DFT results

## I-4 Hg2GeSe4(001) on Fm-3m NaCl(100)
r2SCAN+rVV10 results
interfacial work of separation: 0.32 J m⁻²
shortest distance across the interface: 3.01 angstrom
interface dipole: 0.44 eV

## Pm-3n W(110) on P-4m2 AlInP2(100) [zincblende (110)]
r2SCAN+rVV10 results
remark: this method failed a lab check: work of separation
interfacial work of separation: 3.47 J m⁻²

## Ru(0001) on Ta-ended TaN(10−12) (tungsten carbide structure)
r2SCAN+rVV10 results
interfacial work of separation: 4.89 J m⁻²
W_adh (upper limit 2 × metal surface energy): 4.89 J m⁻²
Young's contact angle: 59 °
metal–substrate distance: 1.76 angstrom

## Cmcm TiSi2(021) on F-43m SiGe(110)
r2SCAN+rVV10 results
remark: this method failed a lab check: work of separation
interfacial work of separation: 2.02 J m⁻²

## P63/mmc NiAs(10-10) on P63/mmc Ho(0001)
r2SCAN+rVV10 results
interfacial work of separation: 3.47 J m⁻²
shortest distance across the interface: 2.67 angstrom
contact potential across the interface: 1.73 eV

## 2L 3R-MoS2
r2SCAN+rVV10 results
remark: this method failed a lab check: work of separation
work of adhesion: 0.342 J m⁻²

## ScNiSb(110) on top of SrN2O6(110)
r2SCAN+rVV10 results
interfacial work of separation: 1.22 J m⁻²
shortest distance across the interface: 1.79 angstrom
interface dipole: 0.12 eV

## ZnSe(111)A on top of rhombohedral InSe(0001)
r2SCAN+rVV10 results
interfacial work of separation: 0.36 J m⁻²
shortest distance across the interface: 2.93 angstrom
interface dipole: 0.49 eV

## VP(10-10) on top of Ba3P4(100)
r2SCAN+rVV10 results
remark: this method failed a lab check: work of separation
interfacial work of separation: 1.47 J m⁻²

## Fm-3m Co(100) on Pna21 LiB3O5(100)
r2SCAN+rVV10 results
remark: this method failed a lab check: work of separation
interfacial work of separation: 0.63 J m⁻²

## Au2O3(010) on top of FeSe2(001)
r2SCAN+rVV10 results
interfacial work of separation: 1.93 J m⁻²
shortest distance across the interface: 1.77 angstrom
interface dipole: 1.45 eV

## Zn2PN3(100) on top of TlCl(110)
r2SCAN+rVV10 results
interfacial work of separation: 0.69 J m⁻²
shortest distance across the interface: 2.46 angstrom
interface dipole: 0.08 eV

## PtP2(110) on top of TbNiSb(110)
r2SCAN+rVV10 results
interfacial work of separation: 2.26 J m⁻²
shortest distance across the interface: 2.10 angstrom
interface dipole: 1.38 eV

## NaMgAs(001) on top of Cu2MgSiS4(010)
r2SCAN+rVV10 results
interfacial work of separation: 0.34 J m⁻²
shortest distance across the interface: 2.37 angstrom
interface dipole: -0.95 eV

## Mo5Si3(100) on top of ZnAl2S4(100)
r2SCAN+rVV10 results
remark: this method failed a lab check: work of separation
interfacial work of separation: 2.09 J m⁻²

## TaC(100) on top of hexagonal C(0001)
r2SCAN+rVV10 results
interfacial work of separation: 0.52 J m⁻²
shortest distance across the interface: 3.24 angstrom
contact potential across the interface: -0.68 eV